amorphous ZrSiO4, reaction Si-O + H2O → Si-OH + H-O of one molecule with one Si-O bond, at one 1.64 Å bond picked as typical, with the attacked Si bonded to 4 O, and the leaving O to 1 Si and 2 Zr at angles of 113° and 132° to the bond by transition-state theory on r²SCAN+rVV10 (remark: not checked against measurements; a learned potential made the glass; other bonds change too; the search is unsure in glasses with a metal; the highest of 3 saddles; the H passes by way of another atom; a higher saddle may lie on the way; no tunnelling or back reaction) → lg r at 400 °C (reaction frequency r per bond in s⁻¹, gas uptake equilibrated at 1 bar) -3.5, lg r at 900 °C (reaction frequency r per bond in s⁻¹, gas uptake equilibrated at 1 bar) 0.1
a-Si:H (10% H, H12Si108 cell), reaction Si-Si + H2 → Si-H + H-Si of one molecule with one Si-Si bond, at one 2.44 Å bond picked as typical, with the attacked Si bonded to 4 Si, and the leaving Si to 4 Si at angles of 99°, 107° and 132° to the bond by transition-state theory on r²SCAN+rVV10 (remark: not checked against measurements; a learned potential made the glass; other bonds change too; some cells of the glass have a lower form; the highest of 4 saddles; rough, as the saddle's unstable mode wasn't resolved; no tunnelling or back reaction) → lg r at 400 °C (reaction frequency r per bond in s⁻¹, gas uptake equilibrated at 1 bar) -10.6, lg r at 900 °C (reaction frequency r per bond in s⁻¹, gas uptake equilibrated at 1 bar) -3.1
Si28B24N54C8H10 model of amorphous SiBCN with 8 at.% hydrogen, reaction Si-C + NH3 → Si-NH2 + H-C of one molecule with one Si-C bond, at one 1.88 Å bond picked as typical, with the attacked Si bonded to 3 N and 1 C, and the leaving C to 1 B and 3 Si at angles of 77°, 99° and 115° to the bond by transition-state theory on r²SCAN+rVV10 (remark: not checked against measurements; the glass is a bond-switching model; other bonds change too; this glass's gap and easiest reactions may be those of defects; the highest of 2 saddles; the H passes by way of another atom; a higher saddle may lie on the way; the search may have missed a lower form; counted from a lower form of the glass; no tunnelling or back reaction) → lg r at 400 °C (reaction frequency r per bond in s⁻¹, gas uptake equilibrated at 1 bar) -17.3, lg r at 900 °C (reaction frequency r per bond in s⁻¹, gas uptake equilibrated at 1 bar) -7.9
hydrogenated amorphous silicon nitride (SiN:H) with 20% H (modelled as Si44N62H26), reaction Si-N + CH3OH → Si-OCH3 + H-N of one molecule with one Si-N bond, at one 1.76 Å bond picked as typical, with the attacked Si bonded to 4 N, and the leaving N to 3 Si at angles of 120° and 122° to the bond by transition-state theory on r²SCAN+rVV10 (remark: not checked against measurements; the glass is a bond-switching model; other bonds change too; may be several orders of magnitude too high; the highest of 2 saddles; rough, as the saddle's unstable mode wasn't resolved; the attacked bond doesn't fully break; includes a lasting rearrangement of the glass; a higher saddle may lie on the way; no tunnelling or back reaction) → lg r at 25 °C (reaction frequency r per bond in s⁻¹, gas uptake equilibrated at 1 bar) -53.5